Computed values

We ran ωB97M-V//r2SCAN+rVV10 on the etch step *HfCl2 + *O + HF(g) + HF(g) → *HfCl2-F + *O-H + HF(g) (HF splitting its H-F bond over HfCl2 and O, with a second HF as the proton's relay) on chlorinated monoclinic HfO2(-111) at 2.3 terminal plus 6.9 bridging Cl per nm² (at a site where one Hf atom starts bonded to O at 1.98, O at 2.03, O at 2.06, O at 2.17, O at 2.31, Cl at 2.42, Cl at 2.73 Å, 1.31 nm² cell) (remark: not checked against measurements; a higher saddle may lie on the way; includes the strain of a crowded layer) and found that its activation barrier (from the adsorbed state) is 1.42 eV, its transition-state energy (relative to the separated reactants) is 0.73 eV and its reverse barrier (from the adsorbed products) is 0.68 eV.
We ran RPBE//rev-vdW-DF2 on SiH2(ads) on TiSi2(021) (C49 structure, Si termination, a < c < b) (remark: the same calculation in rev-vdW-DF2 missed its lab check) and found that its formation energy (against SiH4(g) and H2(g)) is -0.12 eV.
When the gas-phase dissociative electron attachment e⁻ + SiCl(OSiH3) → SiCl + SiH3O⁻ is calculated with PBE0-D3(BJ)//ωB97X-D3(BJ) (remark: not checked against measurements), the thermochemical threshold energy at 0 K is 2.20 eV.
When the reaction O-H* + BuCHCH2 → O-(BuCHCH2·H)* (BuCHCH2 = 1-hexene) on methyl-terminated amorphous SiO2 with residual OH (2.8 Si-CH3 and 1.4 OH per nm²), a model of SiOCH (1.45 nm² cell) is calculated with rev-vdW-DF2//r2SCAN+rVV10 (remark: not checked against measurements; one patch of a glass that a learned potential made; the slab may have a lower form), the reaction energy (from the separated reactants to the adsorbed products) is -1.04 eV.
When SiHBr* → SiBr* + H* on the Si-terminated NbSi2(10-12) surface is calculated with harmonic transition-state theory on RPBE//rev-vdW-DF2, the log10 of the forward rate constant in s⁻¹ (200 °C) is 13.0, the log10 of the forward rate constant in s⁻¹ (300 °C) is 13.1, the log10 of the forward rate constant in s⁻¹ (400 °C) is 13.1 and the log10 of the backward rate constant in s⁻¹ (300 °C, per site at unit coverages) is 9.3.
We ran optB88-vdW//r2SCAN+rVV10 on MoCl5 adsorbed on a full inhibitor layer of methanethiol (bound by MeSH → CH3S* + ½ H2; 6.2 per nm²), less one molecule per cell, on bare (100) face of TiN (1.78 nm² cell) (remark: not checked against measurements; it binds more strongly between the inhibitors; its electronic state is in doubt; the adsorbed precursor is ionized, so this holds only at about one per cell) and found that its molecular adsorption energy (negative if bound) is -1.36 eV.
When an adsorbed layer of CH3O on Si-terminated MnP-type RhSi(011), indexed with b < a < c (1.58 nm² cell) is calculated with RPBE//rev-vdW-DF2 (remark: not checked against measurements), the mean formation energy per adsorbate (0.6 per nm², against CH4(g), H2O(g) and H2(g)) is 0.38 eV, the mean formation energy per adsorbate (2.5 per nm², against CH4(g), H2O(g) and H2(g)) is 0.42 eV and the mean formation energy per adsorbate (5.1 per nm², against CH4(g), H2O(g) and H2(g)) is 0.45 eV.
When MoCl5 adsorbed on Mo/Si-terminated tetragonal MoSi2(110) is calculated with RPBE//rev-vdW-DF2 (remark: the same calculation in rev-vdW-DF2 missed its lab check on binding energies), the harmonic free energy of adsorption at 10 Pa (200 °C) is -2.33 eV, the harmonic free energy of adsorption at 10 Pa (300 °C) is -2.04 eV and the harmonic free energy of adsorption at 10 Pa (400 °C) is -1.74 eV.
We ran DFT (r2SCAN) on polar orthorhombic (Pca21) Hf0.5Zr0.5O2 with Ca on 3.12% of the cation sites and compensating vacancies on 1.56% of the O sites ((111) film at 0% biaxial strain, one quasi-random Zr16Hf15CaO63 cell, single domain, axis 1 the long one and 3 along the polarization as counted from fluorite) (remark: not checked against measurements) and found that its elastic constant C44 is 86 GPa, its elastic constant C55 is 80 GPa and its elastic constant C66 is 116 GPa.
We ran HSE06-D3(BJ)//r2SCAN+rVV10 on the reaction Zn (adatom) + Ga (top layer) → Zn (top layer) + Ga (adatom) (an adatom's exchange into the top layer) on clean GaN(10-10) (1.32 nm² cell) (remark: not checked against measurements) and found that its reaction energy is -0.21 eV.
We ran r2SCAN+rVV10 on the reaction Si-O + HF → Si-F + H-O of one molecule with one Si-O bond in OSG (SiCOH) with one methyl group per Si atom (modeled as Si22C22O33H66) (at one 1.62 Å bond picked as typical, with the attacked Si bonded to 3 O and 1 C, and the leaving O to 2 Si at an angle of 150° to the bond, before the molecule comes) (remark: the glass is a bond-switching model) and found that its Bader charge of the attacked Si is 3.16 e and its Bader charge of the leaving O is -1.65 e.
We ran hybrid DFT (HSE06) on L10 PdZn (P4/mmm, tetragonal) (remark: not checked against measurements) and found that its Fermi surface area summed over both spins is 27.6 Å⁻², its mean Fermi velocity is 14.2 ×10⁵ m/s and its density of states at the Fermi level is 0.175 states/(eV atom).